Task: estimate the r²SCAN result for monoclinic Ti2Se3 (space group C2/c).
Answer: formation energy from the elements -1.27 eV atom⁻¹

Q: What does r²SCAN give for tetragonal LaFeNiAs2 (space group I-4m2)?
A: The formation energy from the elements is -0.81 eV atom⁻¹.

Q: What does r2SCAN+U+rVV10 give for α-Tl4CrI6?
A: The formation energy from the elements is -0.69 eV atom⁻¹.

Q: What does r²SCAN give for hexagonal Y3Mg3Ir2Au (space group P-62m)?
A: The formation energy from the elements is -0.71 eV atom⁻¹.

Q: What does r2SCAN+U give for trigonal CdCrPuO6 (space group P-31c)?
A: The formation energy from the elements is -2.08 eV atom⁻¹.

Task: estimate the r2SCAN+U result for ZnCoP2O7 (space group C2).
Answer: formation energy from the elements -2.20 eV atom⁻¹

Q: What does r2SCAN+U+rVV10 give for trigonal CeFeI6 (space group P-31m)?
A: The formation energy from the elements is -0.95 eV atom⁻¹.

Task: estimate the r²SCAN result for Ti3Ga (space group I4/mmm).
Answer: formation energy from the elements -0.34 eV atom⁻¹